Simulation summary

At the DFT-r2SCAN level, a neutral N vacancy (site 8 of 8) in GeSi5N8 [Pm] (28-atom cell, from the pure elements) (remark: doubtful) shows a formation energy E_f of 6.21 eV.
According to rev-vdW-DF2, a neutral vacant Nb site in Nb2 Si8 Ta1 Zr1 [C222] (36 atoms per supercell, pure elements as reference) (remark: doubtful: it includes the strain energy of another functional's geometry) has a formation energy E_f of 3.68 eV.
According to DFT-r2SCAN, a neutral vacant Ga site in spinel ZnGa2O4 [Fd-3m] (28 atoms per supercell, pure elements as reference) has a formation energy E_f of 9.60 eV.
At the DFT-PBEsol level, a neutral vacant Se site in Pd1 S1 Se1 [P21/c] (24 atoms per supercell, pure elements as reference) shows a formation energy E_f of 1.65 eV.
At the DFT-r2SCAN level, neutral S on the Se site in Pb2 S1 Se1 [R-3m] (28 atoms per supercell, pure elements as reference) (remark: doubtful: it includes the strain energy of another functional's geometry) shows a formation energy E_f of 0.07 eV.
According to DFT-PBEsol, neutral Se on the Mg site in Mg1 S2 Se2 Zn3 [Amm2] (32 atoms per supercell, pure elements as reference) has a formation energy E_f of 4.25 eV.
At the PBE+D3(BJ) level, a neutral vacant Hf site (site 2 of 2) in Hf1 S2 Te2 Zr1 [Pm] (24 atoms per supercell, pure elements as reference) shows a formation energy E_f of 4.74 eV.
According to DFT-PBE, a neutral vacant O site (next to 2 Zr) in Hf1 O4 Zr1 [P-4m2] (24 atoms per supercell, pure elements as reference) has a formation energy E_f of 5.87 eV.
At the DFT-PBE level, a neutral native Mo interstitial in Mo1 S1 Se3 W1 [Cm] (24 atoms per supercell, pure elements as reference) (remark: doubtful: it includes the strain energy of another functional's geometry) shows a formation energy E_f of 3.61 eV.
At the DFT-PBEsol level, a neutral Zr vacancy in a sheet of ZrS2 (36-atom cell, S-rich) shows a formation energy E_f of 2.32 eV.
At the MACE-MPA-0 (machine-learned potential) level, neutral Fe on the S site in arsenopyrite FeAsS (36 atoms per supercell, pure elements as reference) shows a formation energy E_f of 3.26 eV.
At the DFT-r2SCAN level, a neutral interstitial N atom in Ni1 S1 [P-3m1] (Ni-rich limit, 36-atom supercell) shows a formation energy E_f of 2.28 eV.
According to PET-OMat-S (machine-learned potential), neutral Ge on the Mo site in Ge1 Mo1 Si3 W1 [P4mm] (24 atoms per supercell, pure elements as reference) has a formation energy E_f of 5.26 eV.
At the PBE+D4 level, a neutral Cd vacancy in SrCd2As2 [P-3m1] (under +1.2% of biaxial strain in the (0001) plane (on the ordered crystal's own axes), 30-atom cell, from the pure elements) (remark: doubtful: it includes the strain energy of another functional's geometry) shows a formation energy E_f of 1.98 eV.
At the MACE-MPA-0 (machine-learned potential) level, a neutral vacant Mo site in Mo1 N4 Nb2 Ti1 [P-3m1] (32 atoms per supercell, pure elements as reference) shows a formation energy E_f of 1.45 eV.
At the PBE+D3 level, a neutral vacant In site (site 1 of 7) in Ga1 In7 N8 [P3m1] (48 atoms per supercell, pure elements as reference) (remark: doubtful: it includes the strain energy of another functional's geometry) shows a formation energy E_f of 6.04 eV.
According to DFT-PBEsol, a neutral interstitial Li atom in Ge2 Si3 [R3m] (Si-rich limit, 40-atom supercell) (remark: doubtful: it includes the strain energy of another functional's geometry) has a formation energy E_f of 0.04 eV.
According to DFT-PBE, a neutral Si vacancy in 2H-SiC [P63mc] (36-atom cell, Si-rich) has a formation energy E_f of 7.49 eV.
At the DFT-r2SCAN level, a neutral H interstitial in SiSn [Ama2] (48-atom cell, Sn-rich) shows a formation energy E_f of 0.37 eV.
At the AM05 level, a neutral vacant Al site (site 2 of 7) in Al13 Os4 [P-1] (Os-rich limit, 34-atom supercell) (remark: doubtful: it includes the strain energy of another functional's geometry) shows a formation energy E_f of 0.59 eV.
According to r2SCAN+rVV10, a neutral vacant B site in AlB2-type MoB2 (B-rich limit, 24-atom supercell) (remark: doubtful: it includes the strain energy of another functional's geometry) has a formation energy E_f of -0.36 eV.
According to DFT-r2SCAN, a neutral interstitial N atom in hcp Hf [P63/mmc] (36 atoms per supercell, pure elements as reference) (remark: doubtful: it includes the strain energy of another functional's geometry) has a formation energy E_f of -4.40 eV.
At the r2SCAN+SOC level, a neutral vacant Te site in Ge2 S1 Te1 [Pm] (32 atoms per supercell, pure elements as reference) (remark: doubtful: it includes the strain energy of another functional's geometry) shows a formation energy E_f of 1.19 eV.
At the DFT-r2SCAN level, a neutral vacant Ta site (site 1 of 2) in K1 Li1 O6 Ta2 [R3] (30 atoms per supercell, pure elements as reference) shows a formation energy E_f of 17.12 eV.